Calculated properties

PBEsol on HSE06 geometries predicts that a pair made of substitutional F on the O site and substitutional Al on the Hf site (F_O–Al_Hf) in HfO2 (space group Pca2_1) (charge +1, spin 1/2, on the O site with 3 Hf at a mean 2.10 Å, about C1 symmetry, nucleus: Hf with 7 O at 2.08 to 2.24 Å, 3.6 Å from the atom with the most spin) (remark: a lower, rearranged state exists; the electron may be partly the host's own; the isotropic part lacks core polarization) has an isotropic ¹⁷⁷Hf hyperfine coupling a of -10.3 MHz and an axial ¹⁷⁷Hf hyperfine coupling b (A∥ = a + 2b) of 0.24 MHz.